First-principles data

PBE0-D3(BJ)//ωB97X-D3(BJ) predicts that gas-phase SiH₂Cl₂ activation by Ir(CH₂CHCH₂)(CO)₂ through oxidative addition to yield IrH(CH₂CHCH₂)(SiHCl₂)(CO)₂ (remark: the same calculation in ωB97M-V missed its lab check on activation energies) has a ΔH‡(298 K) relative to separated reactants on the singlet surface of -7.9 kJ mol⁻¹.
PBE0-D3(BJ)//ωB97X-D3(BJ) gives the gas-phase reaction CoCp(CO) + SiF(OH)(OSiH3)2 → CoH(OSiF(OSiH3)2)Cp(CO) (second reactant: a molecular model of a silanol beside a fluoride; surface modeled: silica) (remark: not checked against measurements) a ΔH‡(298 K) relative to separated reactants on the singlet surface of 86.6 kJ mol⁻¹.
ωB97M(2)//PBE0-D3(BJ) gives the gas-phase reaction Ta(nPr)Cl4 → TaHCl4 + propene (remark: not checked against measurements; the saddle lies below the separated products) a Δ‡H at 298 K (one step) of 87.6 kJ mol⁻¹.
ωB97M-V//ωB97X-D3(BJ) gives the gas-phase reaction Hf(CH3O)(MeCp)2(CH3) + C6H5OH → Hf(OC6H5)(CH3O)(MeCp)2 + CH4 (second reactant: a molecular model of a phenolic hydroxyl; surface modeled: an oxidised carbon mask, or a resist) (remark: not checked against measurements) a ΔH‡(298 K) relative to separated reactants on the singlet surface of 26.6 kJ mol⁻¹.
r²SCAN-D4//PBE0-D3(BJ) predicts that the gas-phase reaction SiH2Me2 + NH3 → SiH2Me(NH2) + CH4 (remark: not checked against measurements; the barrier from the reactants' complex may be much higher) has an enthalpy of activation, ΔH‡, at T = 298 K for a single step, with separated reactants as the zero of enthalpy of 192.8 kJ mol⁻¹.
PW6B95-D3(BJ)//ωB97X-D3(BJ) predicts that the gas-phase abstraction Pt(CH3)2(CO)2 + H → Pt(CH2)(CH3)(CO)2 + H2 (remark: the same calculation in ωB97M-V missed its lab check on activation energies) has a 298 K activation enthalpy for the doublet channel measured from the separated-reactant asymptote of 19.9 kJ mol⁻¹.
ωB97M-V//PBE0-D3(BJ) gives the gas-phase reaction Zr(NHtBu)4 → Zr(NH2)(NHtBu)3 + Me2C=CH2 (remark: not checked against measurements) a Δ‡H at 298 K (one step) of 279.9 kJ mol⁻¹, a Gibbs activation energy of the one-step reaction at 298 K and 1 bar of 280 kJ mol⁻¹, a Gibbs activation energy of the one-step reaction at 500 K and 1 bar of 279 kJ mol⁻¹ and a Gibbs activation energy of the one-step reaction at 700 K and 1 bar of 279 kJ mol⁻¹.
ωB97M-V//ωB97X-D3(BJ) gives the gas-phase reaction HfI4 + Si(NH2)4 → Hf(NHSi(NH2)3)I3 + HI (second reactant: a molecular model of an amino group; surface modeled: silicon nitride) (remark: not checked against measurements; another of the model's groups binds in the highest saddle, which may lie too low) a ΔH‡(298 K) relative to separated reactants on the singlet surface of -21.3 kJ mol⁻¹.
r²SCAN-D4//PBE0-D3(BJ) gives the gas-phase reaction BH2(OEt) → BH2(OH) + C2H4 (remark: not checked against measurements) a Δ‡H at 298 K (one step) of 240.1 kJ mol⁻¹.
ωB97M-V predicts that the gas-phase reaction Hf(OMe)3(OEt) → HfH(OMe)3 + MeCHO (remark: not checked against measurements; the saddle lies below the separated products) has a Δ‡H at 298 K (one step) of 196.4 kJ mol⁻¹, a Gibbs activation energy of the one-step reaction at 298 K and 1 bar of 200 kJ mol⁻¹, a Gibbs activation energy of the one-step reaction at 500 K and 1 bar of 199 kJ mol⁻¹, a Gibbs activation energy of the one-step reaction at 700 K and 1 bar of 197 kJ mol⁻¹ and a one-step entropy change on activation at 298 K and 1 bar of -12 J/(mol K).
PBE0-D3(BJ)//ωB97X-D3(BJ) gives TiBr₄ + SiHCl₃ → Ti(SiCl₃)Br₃ + HBr (silylation, gas phase) (remark: not checked against measurements) a ΔH‡(298 K) relative to separated reactants on the singlet surface of 181.5 kJ mol⁻¹.
ωB97M-V//ωB97X-D3(BJ) predicts that the gas-phase protolysis AlH(CH3)2 + N2H4 → AlH(NH2NH)(CH3) + CH4 (remark: this method missed its lab check on activation energies) has a ΔH‡(298 K) relative to separated reactants on the singlet surface of 16.2 kJ mol⁻¹.
ωB97M-V//ωB97X-D3(BJ) gives the gas-phase reaction Hf(N(CH3)2)3Cp + Si(NH2)4 → Hf(NHSi(NH2)3)(N(CH3)2)2Cp + HN(CH3)2 (second reactant: a molecular model of an amino group; surface modeled: silicon nitride) (remark: not checked against measurements; another of the model's groups binds in the highest saddle, which may lie too low) a ΔH‡(298 K) relative to separated reactants on the singlet surface of -4.2 kJ mol⁻¹.
ωB97M-V//ωB97X-D3(BJ) gives the gas-phase abstraction TaH3Cp2 + H → TaH2Cp2 + H2 (remark: this method missed its lab check on activation energies; strong spin-orbit coupling is left out) a 298 K activation enthalpy for the doublet channel measured from the separated-reactant asymptote of -1.0 kJ mol⁻¹.
PBE0-D3(BJ) gives the gas-phase reaction SnH3(OSiMe3) → SnH2 + SiMe3(OH) (remark: not checked against measurements) a Δ‡H at 298 K (one step) of 195.6 kJ mol⁻¹ and a one-step entropy change on activation at 298 K and 1 bar of -7 J/(mol K).
r²SCAN-D4//PBE0-D3(BJ) predicts that the gas-phase reaction TiCp2Cl2 + H2 → TiCpHCl2 + CpH (remark: not checked against measurements) has an enthalpy of activation, ΔH‡, at T = 298 K for a single step, with separated reactants as the zero of enthalpy of 167.0 kJ mol⁻¹.